{"compound": "ordered In₀.₂Ga₀.₈N", "space_group": "R3m, no. 160", "method": "PET-OMAD-S (machine-learned potential)", "min. optical phonon freq. at Γ (imag. as negative) [1/cm]": 65.63}
{"compound": "ordered Si₀.₅Ge₀.₅", "space_group": "P6̄m2, no. 187", "system": "+1% uniaxial strain parallel to [112̄0]", "method": "GW (G₀W₀@PBE)", "computed smallest valence-to-conduction band gap at the same k-point [eV]": 0.982}
{"compound": "ordered Sc₀.₅Al₀.₅N", "space_group": "P4/mmm, no. 123", "method": "PBEsol", "remark": "without LO-TO splitting", "highest phonon wavenumber at q = 0 (without LO–TO splitting) [1/cm]": 630}
{"compound": "MoReS2Te2", "space_group": "P3m1", "system": "-3% biaxial strain in the (0001) plane", "method": "optB88-vdW", "electronic density of states near the Fermi level (within about 0.2 eV) [states/eV per atom]": 0.378}
{"compound": "MoW₂O₉", "space_group": "Cmmm, no. 65", "method": "r²SCAN", "ΔEf [eV atom⁻¹]": -2.2}
{"compound": "Ti₄MoCAs₄", "space_group": "P3m1, no. 156", "method": "PET-OMat-S (machine-learned potential)", "bulk modulus B [GPa]": 135}
{"compound": "ZnSiN₂", "space_group": "P3m1, no. 156", "system": "uniaxial ε_[0001] = +1%, ε⊥ = 0", "method": "PET-OMAD-S (machine-learned potential)", "min. optical phonon freq. at Γ (imag. as negative) [1/cm]": 164.4}
{"compound": "TaInS₂", "space_group": "P6̄m2, no. 187", "method": "MACE-MPA-0 (machine-learned potential)", "min. optical phonon freq. at Γ (imag. as negative) [1/cm]": 21.85}
{"compound": "C₂Si", "space_group": "P3m1, no. 156", "system": "biaxially strained by -1.2% in the (0001) plane", "method": "PBE", "static dielectric constant": 9}
{"compound": "EuNi₉Sn₂", "space_group": "P4/mbm, no. 127", "method": "PBE+U", "maximum local spin moment [μB]": 6.670}
{"compound": "Sr2PtPd3As4", "space_group": "Cm", "system": "+1.2% biaxial strain in the (001) plane", "method": "PBE", "volume per atom [Å³ per atom]": 21}
{"compound": "ordered MnS₀.₅Se₀.₅", "space_group": "P6̄m2, no. 187", "method": "PBEsol", "remark": "doubtful", "electronic density of states near the Fermi level (within about 0.2 eV) [states/eV per atom]": 0.209}
{"compound": "HfMoN₂", "space_group": "P3̄m1, no. 164", "system": "biaxially strained by +1% in the (112̄0) plane", "method": "PBE", "electronic density of states near the Fermi level (within about 0.2 eV) [states/eV per atom]": 0.282, "E(ε) − E(0) [meV/atom]": 4.253, "avg. in-plane stress (+ = tension) [GPa]": 6.209}
{"compound": "Ga₄AlBAs₆", "space_group": "Cm, no. 8", "method": "MACE-MPA-0 (machine-learned potential)", "bulk modulus B [GPa]": 69}
{"compound": "2H-SiC", "space_group": "P63mc", "method": "non-SCC DFTB (tight binding)", "transverse wave speed cT in a polycrystalline solid [km s⁻¹]": 7.699, "θD from the mean sound velocity [K]": 1146, "observed": "SiC (3C, F-43m): Debye temperature 1200 K (quoted as acoustic-phonon Debye temperature, approximate); SiC (phase not stated): transverse speed of sound 7.8 km/s (ceramic, armour-grade tile, density 3.154 g/cm3, ultrasonic)"}
{"compound": "Fe2STe", "system": "sheet, +1.2% uniaxial strain in its plane, at right angles to a shortest lattice vector", "method": "BLYP", "remark": "doubtful", "E(ε) − E(0) [meV/atom]": 11.58, "2D uniaxial stress σ (positive in tension) [N/m]": 2.004}